Simulation summary

Compound; Space group; System; Functional; Remark; Result
monoclinic ZrO₂; P2₁/c; Ga on the Zr site neighboring Al on the Zr site, charge -2, atom: Ga with 5 O at 1.92 to 2.06 Å, part of the defect; r²SCAN ΔSCF; such values missed their lab check, which had only other elements; "Ga 2p XPS chemical shift vs. Ga on the Zr site (q = -1) -0.12 eV; initial-state component of the Ga 2p XPS chemical shift, referenced to gallium substituting for zirconium in the -1 charge state -0.12 eV; final-state screening term in ΔE_B(Ga 2p) relative to Ga_Zr(q = -1) 0.00 eV"
amorphous indium gallium zinc oxide with an atomic ratio of In:Ga:Zn = 5:1:6; -; "O atom (bonded to 1 In and 3 Zn; 3.29 Å from the defect) at interstitial H (charge -1; as a hydroxyl; nearest metals In at 2.6 Å, In at 2.6 Å, In at 2.6 Å, Ga at 2.7 Å and Zn at 2.9 Å)"; r2SCAN; "such values missed their lab check; a learned potential made the glass; it may ionize in a larger cell; metals trap two of the electrons, and in HSE06 such forms are almost never as stable as charge +1; includes a lasting rearrangement of the glass"; "¹⁷O quadrupolar coupling constant C_Q 2.17 MHz; quadrupolar asymmetry parameter η_Q 0.49"